Formula & Space group & Functional & Remark & Result \\
\hline
V$_{2}$MnSe$_{4}$S$_{2}$ & R3m & r2SCAN+rVV10 & - & total magnetic moment per atom 0.33 Bohr magnetons per atom \\
BaK$_{2}$I$_{4}$ & C2/m & r2SCAN+rVV10 shifted to the HSE06 gap & - & refractive index at 589 nm in a direction 21° from the a axis 1.78; b-axis refractive index at 589 nm 1.79; n(589 nm) at 46° from c 1.81 \\
Gd2Co7-type Ni$_{7}$Y$_{2}$ & - & r2SCAN & metallic, and in good metals electrons carry most of the heat & bulk-to-shear modulus ratio 2.34; longitudinal sound velocity v$_{L}$ 5.48 km/s; shear sound velocity 2.86 km/s; average sound velocity 3.20 km/s; Debye temperature θ$_{D}$ 397 K; minimum lattice thermal conductivity 1.1 W/m·K \\
In$_{9}$YCa$_{2}$ & P4/mmm & r2SCAN & - & bulk modulus B 47 GPa \\